Simulation summary

According to LC-ωPBE-D3(BJ)/SMD//B3LYP-D4, the aqueous reaction Al(OH)2(H2O)-OSi(OH)3 + H3PO4 (Al–O cleavage, Al silicate cluster model) (plus 3 explicit H2O, etchant conc. 1 M, route beginning with attachment of the incoming group to the metal) (remark: this method missed its lab check; the metal has fewer neighbors than in many solids, so may react far more easily than its film; the metal may hold too few waters; ωB97M-V's barriers on metals are below measured ones; forms with a further bridge, which can be much lower, were left out) has a Gibbs energy of activation at 25 °C taken as the largest increase from the reactants or any preceding minimum of 46.9 kJ/mol and a base-10 logarithm of the per-bond Eyring rate in s⁻¹ at 25 °C and an etchant concentration of 1 mol L⁻¹ of 4.6.